InGaZnO$_{4}$ in the amorphous state, Ga atom (bonded to 4 O; 3.30 Å from the defect) at an O vacancy holding one H (charge +1; as H on metal; the missing O was bonded to 1 Ga and 2 Zn; nearest metals Ga at 1.7 Å, Zn at 2.2 Å, Zn at 2.3 Å, Ga at 3.2 Å and Ga at 3.4 Å); LAK on r²SCAN geometries (remark: such values missed their lab check; a learned potential made the glass); ⁷¹Ga C_Q: 23.9 MHz